Calculated properties

compound  space group  system  functional  result  experimental value
La$_{2}$N$_{2}$Zn  #139  -  DFT (r2SCAN)  density 6.825 g/cm³; average nearest-neighbour interatomic distance 2.168 Å; lattice constant a 3.774 Å; c-axis length 12.68 Å; ⟨d$_{NN}$⟩ (Zn site, 2-fold coordination) 1.994 Å  -
CdTe$_{4}$Zn$_{3}$  #215  -  DFT (r2SCAN)  density 5.635 g/cm³; average nearest-neighbour interatomic distance 2.680 Å; lattice constant a 6.226 Å; mean bond length at the Cd site for 4-fold coordination 2.800 Å; mean bond length at the Zn site for 4-fold coordination 2.663 Å  -
Ti3TaCN3  P4/mmm  -  DFT (r2SCAN)  density 7.901 g/cm³; average nearest-neighbour interatomic distance 2.148 Å; lattice constant a 4.296 Å; c-axis length 4.311 Å; ⟨d$_{NN}$⟩ (Ta site, 6-fold coordination) 2.151 Å  -
O$_{4}$SbSc  #12  -  hybrid DFT (HSE06)  density 4.685 g/cm³; average nearest-neighbour interatomic distance 1.937 Å; lattice constant a 13.02 Å; unit cell dimension b 3.911 Å; c-axis length 6.730 Å; β (conventional cell) 107.4 deg  -
AsBi$_{2}$GaIn$_{2}$  #8  -  DFT (r2SCAN)  density 8.274 g/cm³; average nearest-neighbour interatomic distance 2.837 Å; lattice constant a 6.599 Å; unit cell dimension b 5.750 Å; c-axis length 8.629 Å; β (conventional cell) 103.8 deg  -
GaSn$_{3}$Sr  #107  -  DFT-PBEsol  density 6.112 g/cm³; average nearest-neighbour interatomic distance 2.879 Å; lattice constant a 5.300 Å; c-axis length 9.934 Å; ⟨d$_{NN}$⟩ (Ga site, 5-fold coordination) 2.781 Å  -
GaSe$_{2}$Sm  #6  -  DFT-PBEsol  density 6.969 g/cm³; average nearest-neighbour interatomic distance 2.647 Å; lattice constant a 3.952 Å; unit cell dimension b 4.166 Å; c-axis length 5.806 Å; β (conventional cell) 109.5 deg  -
HNiRb  #63  -  DFT (r2SCAN)  density 3.706 g/cm³; average nearest-neighbour interatomic distance 2.058 Å; lattice constant a 5.859 Å; unit cell dimension b 9.591 Å; c-axis length 4.630 Å; ⟨d$_{NN}$⟩ (Rb site, 6-fold coordination) 3.140 Å  -
BaGeP  #187  -  DFT (r2SCAN)  density 4.915 g/cm³; average nearest-neighbour interatomic distance 2.874 Å; lattice constant a 4.434 Å; c-axis length 4.781 Å; ⟨d$_{NN}$⟩ (P site, 3-fold coordination) 2.560 Å  -
Al$_{4}$Ru$_{5}$W  #123  -  DFT (r2SCAN)  density 9.742 g/cm³; average nearest-neighbour interatomic distance 2.587 Å; lattice constant a 2.994 Å; c-axis length 15.15 Å; ⟨d$_{NN}$⟩ (W site, 8-fold coordination) 2.644 Å  -
Zr7NbPd2  Amm2  -  DFT-PBEsol  density 7.914 g/cm³; average nearest-neighbour interatomic distance 2.914 Å; lattice constant a 4.715 Å; unit cell dimension b 4.703 Å; c-axis length 17.87 Å; mean bond length at the Nb site for 14-fold coordination 3.180 Å  -
NbS$_{2}$  #12  -  r2SCAN+D3(BJ)  density 4.497 g/cm³; average nearest-neighbour interatomic distance 2.472 Å; mean bond length at the Nb site for 2-fold coordination 2.472 Å  NbS2 (rhombohedral, R3m): density = 4.4 g/cm³ (298 K)
SC16 AsGa  -  +2% axial strain in the [001] direction  DFT (r2SCAN)  density 5.628 g/cm³; average nearest-neighbour interatomic distance 2.418 Å; distance from arsenic to the closest atom in its first coordination shell 2.418 Å; maximum first-shell As–neighbour separation r$_{max}$ 2.534 Å; mean transverse strain ε$_{trans}$ -0.393 %  unstrained AsGa (F-43m): density = 5.32 g/cm³ (semi-insulating)
Al$_{4}$CuIrTa$_{4}$  #38  -  DFT (r2SCAN)  density 11.58 g/cm³; average nearest-neighbour interatomic distance 2.703 Å; lattice constant a 4.021 Å; unit cell dimension b 4.026 Å; c-axis length 19.26 Å; ⟨d$_{NN}$⟩ (Ir site, 12-fold coordination) 2.732 Å  -
MoRhW$_{6}$  #65  -  DFT (r2SCAN)  density 17.29 g/cm³; average nearest-neighbour interatomic distance 2.714 Å; lattice constant a 6.290 Å; unit cell dimension b 8.922 Å; c-axis length 4.457 Å; average W-site bond length (first coordination sphere) 2.813 Å  -
OSbSe  #139  -  DFT (r2SCAN)  density 6.243 g/cm³; average nearest-neighbour interatomic distance 2.309 Å; lattice constant a 3.880 Å; c-axis length 15.32 Å; ⟨d$_{NN}$⟩ (Sb site, 4-fold coordination) 2.292 Å  -